Simulation summary

r²SCAN + spin-orbit coupling run on AuCuSe₃Te [P2₁/m, No. 11], holes in the valence band (remark: The undoped crystal's own electrons and holes change the coefficient by 10 μV/K or more up to 10¹⁹ per cm³ at 300 K, up to 10²⁰ at 600 K and up to 10²⁰ at 900 K, and the second set's often at heavier doping and lower temperature too. Those values, of which some even have their sign reversed, hang on the gap, and on giving electrons and holes the same relaxation time. r2SCAN usually makes a gap too narrow. HSE06 gives these bands a gap of 0.37 eV) finished: S (600 K, doping 1e+18 cm⁻³) = -9 μV K⁻¹, S (600 K, doping 1e+19 cm⁻³) = 26 μV K⁻¹, S (600 K, doping 1e+20 cm⁻³) = 138 μV K⁻¹, S (600 K, doping 1e+21 cm⁻³) = 76 μV K⁻¹
r²SCAN + spin-orbit coupling run on AsAuBa [P6₃/mmc, No. 194], CB electrons (remark: The undoped crystal's own electrons and holes change the coefficient by 10 μV/K or more up to 10²⁰ per cm³ at 300 K, up to 10²⁰ at 600 K and up to 10²⁰ at 900 K, and the second set's often at heavier doping and lower temperature too. Those values, of which some even have their sign reversed, hang on the overlap, and on giving electrons and holes the same relaxation time. r2SCAN can close a real gap) finished: S (600 K, doping 1e+18 cm⁻³) = -9 μV K⁻¹, S (600 K, doping 1e+19 cm⁻³) = -13 μV K⁻¹, S (600 K, doping 1e+20 cm⁻³) = -52 μV K⁻¹, S (600 K, doping 1e+21 cm⁻³) = -47 μV K⁻¹